Simulation summary

[r2SCAN] MoWCGe (space group P3m1): (ρλ)_ab = 21.08 10⁻¹⁶ Ω m², ρλ along the c-axis = 10.78 10⁻¹⁶ Ω m²
[PBEsol] hcp zinc (space group P63/mmc): (ρλ)_ab = 10.32 10⁻¹⁶ Ω m², ρλ along the c-axis = 7.548 10⁻¹⁶ Ω m²
[PBEsol] PdHf2 (space group I4/mmm): (ρλ)_ab = 12.09 10⁻¹⁶ Ω m², ρλ along the c-axis = 12.18 10⁻¹⁶ Ω m²
[PBEsol] tetragonal LaC2 (space group I4/mmm), +2% biaxial strain in the (001) plane: (ρλ)_ab = 14.85 10⁻¹⁶ Ω m², ρλ along the c-axis = 9.356 10⁻¹⁶ Ω m², energy relative to the unstrained structure = 8.858 meV per atom, ⟨σ∥⟩ (tension positive) = 4.078 GPa
[PBEsol] Cu (space group Fm-3m), +1% uniaxial strain along [111]: (ρλ)_ab = 6.532 10⁻¹⁶ Ω m², ρλ along the c-axis = 6.570 10⁻¹⁶ Ω m², energy relative to the unstrained structure = 0.688 meV per atom, uniaxial tensile stress (negative in compression) = 2.066 GPa
[PBE] epsilon-ZrH2 (space group I4/mmm): (ρλ)_ab = 20.78 10⁻¹⁶ Ω m², ρλ along the c-axis = 18.83 10⁻¹⁶ Ω m²
[PBE] Ag (space group Fm-3m), -1.5% biaxial strain in the (001) plane: (ρλ)_ab = 8.645 10⁻¹⁶ Ω m², ρλ along the c-axis = 8.539 10⁻¹⁶ Ω m², energy relative to the unstrained structure = 1.828 meV per atom, ⟨σ∥⟩ (tension positive) = -1.323 GPa
[PBEsol] Cu2La (space group P6/mmm), at 2.5 GPa: (ρλ)_ab = 9.304 10⁻¹⁶ Ω m², ρλ along the c-axis = 15.38 10⁻¹⁶ Ω m²
[PBEsol] D022 Pd3Nb (space group I4/mmm): (ρλ)_ab = 11.58 10⁻¹⁶ Ω m², ρλ along the c-axis = 17.89 10⁻¹⁶ Ω m²
[PBEsol] Ta2HfC3 (space group P-3m1): (ρλ)_ab = 10.22 10⁻¹⁶ Ω m², ρλ along the c-axis = 10.90 10⁻¹⁶ Ω m², Poisson's ratio (Hill) = 0.208, aggregate compressional wave velocity VP = 6.602 km/s, polycrystalline shear wave velocity = 4.009 km/s, ΘD (elastic) = 587.4 K
[PBEsol] B11 AgZr (space group P4/nmm), at 3 GPa: (ρλ)_ab = 11.46 10⁻¹⁶ Ω m², ρλ along the c-axis = 15.27 10⁻¹⁶ Ω m²
[r2SCAN] hexagonal palladium monotelluride, under biaxial strain of +0.75% in the (0001) plane: (ρλ)_ab = 12.79 10⁻¹⁶ Ω m², ρλ along the c-axis = 7.238 10⁻¹⁶ Ω m², energy relative to the unstrained structure = 1.182 meV per atom, ⟨σ∥⟩ (tension positive) = 1.183 GPa
[r2SCAN] NbHfC2 (space group R-3m): (ρλ)_ab = 10.99 10⁻¹⁶ Ω m², ρλ along the c-axis = 9.951 10⁻¹⁶ Ω m²
[PBEsol] TiAl2Ru3 (space group P4/mmm): (ρλ)_ab = 7.427 10⁻¹⁶ Ω m², ρλ along the c-axis = 7.964 10⁻¹⁶ Ω m², Poisson's ratio (Hill) = 0.291, aggregate compressional wave velocity VP = 6.675 km/s, polycrystalline shear wave velocity = 3.627 km/s, ΘD (elastic) = 505.7 K
[r2SCAN] face-centered cubic aluminum, +2% uniaxial strain parallel to [001]: (ρλ)_ab = 5.487 10⁻¹⁶ Ω m², ρλ along the c-axis = 5.162 10⁻¹⁶ Ω m², energy relative to the unstrained structure = 2.098 meV per atom, uniaxial tensile stress (negative in compression) = 1.859 GPa
[LDA] Ba (space group Im-3m), -1.2% uniaxial strain along [111]: (ρλ)_ab = 20.15 10⁻¹⁶ Ω m², ρλ along the c-axis = 20.97 10⁻¹⁶ Ω m², energy relative to the unstrained structure = 0.880 meV per atom, uniaxial tensile stress (negative in compression) = -0.453 GPa
[PBE] AgTi2 (space group I4/mmm), under biaxial strain of +3% in the (001) plane: (ρλ)_ab = 19.22 10⁻¹⁶ Ω m², ρλ along the c-axis = 11.97 10⁻¹⁶ Ω m², energy relative to the unstrained structure = 6.060 meV per atom, ⟨σ∥⟩ (tension positive) = 2.299 GPa
[r2SCAN] B2 cobalt aluminide (space group Pm-3m), under biaxial strain of -1% in the (001) plane: (ρλ)_ab = 20.98 10⁻¹⁶ Ω m², ρλ along the c-axis = 17.09 10⁻¹⁶ Ω m², energy relative to the unstrained structure = 2.801 meV per atom, ⟨σ∥⟩ (tension positive) = -3.760 GPa
[PBEsol] fluorite-type CoSi2 (space group Fm-3m), +1.5% uniaxial strain along [001]: (ρλ)_ab = 9.429 10⁻¹⁶ Ω m², ρλ along the c-axis = 9.009 10⁻¹⁶ Ω m², energy relative to the unstrained structure = 1.174 meV per atom, uniaxial tensile stress (negative in compression) = 2.009 GPa
[r2SCAN] hcp technetium: (ρλ)_ab = 5.623 10⁻¹⁶ Ω m², ρλ along the c-axis = 3.868 10⁻¹⁶ Ω m²
[r2SCAN] WAlCO (space group P3m1): (ρλ)_ab = 12.46 10⁻¹⁶ Ω m², ρλ along the c-axis = 27.65 10⁻¹⁶ Ω m²
[PBEsol] dicalcium nitride (Ca2N) (space group R-3m), at 2 GPa: (ρλ)_ab = 21.09 10⁻¹⁶ Ω m², ρλ along the c-axis = 195.5 10⁻¹⁶ Ω m²
[PBE] titanium (Ti) (space group P6/mmm): (ρλ)_ab = 15.85 10⁻¹⁶ Ω m², ρλ along the c-axis = 17.56 10⁻¹⁶ Ω m²
[r2SCAN] α-tantalum, under biaxial strain of +0.5% in the (001) plane: (ρλ)_ab = 4.396 10⁻¹⁶ Ω m², ρλ along the c-axis = 4.251 10⁻¹⁶ Ω m², energy relative to the unstrained structure = 0.516 meV per atom, ⟨σ∥⟩ (tension positive) = 1.007 GPa
[PBE] rock-salt scandium monosulfide (space group Fm-3m), under biaxial strain of +1% in the (111) plane: (ρλ)_ab = 8.693 10⁻¹⁶ Ω m², ρλ along the c-axis = 8.622 10⁻¹⁶ Ω m²
[LDA] MoCu (space group P4/mmm): (ρλ)_ab = 4.742 10⁻¹⁶ Ω m², ρλ along the c-axis = 12.16 10⁻¹⁶ Ω m²
[PBEsol] InCuAu2 (space group P-6m2): (ρλ)_ab = 12.73 10⁻¹⁶ Ω m², ρλ along the c-axis = 12.81 10⁻¹⁶ Ω m², Poisson's ratio (Hill) = 0.430, aggregate compressional wave velocity VP = 3.218 km/s, polycrystalline shear wave velocity = 1.124 km/s, ΘD (elastic) = 147.8 K
[PBEsol] α-molybdenum diboride: (ρλ)_ab = 5.537 10⁻¹⁶ Ω m², ρλ along the c-axis = 4.528 10⁻¹⁶ Ω m²
[r2SCAN] RuCu (space group P-6m2): (ρλ)_ab = 4.219 10⁻¹⁶ Ω m², ρλ along the c-axis = 6.268 10⁻¹⁶ Ω m²
[PBEsol] In2CuIr (space group P4/mmm): (ρλ)_ab = 11.96 10⁻¹⁶ Ω m², ρλ along the c-axis = 14.30 10⁻¹⁶ Ω m²
[PBEsol] TaHfCN (space group P4/mmm): (ρλ)_ab = 7.539 10⁻¹⁶ Ω m², ρλ along the c-axis = 6.993 10⁻¹⁶ Ω m²
[r2SCAN] NbVCN (space group P3m1): (ρλ)_ab = 9.921 10⁻¹⁶ Ω m², ρλ along the c-axis = 10.51 10⁻¹⁶ Ω m²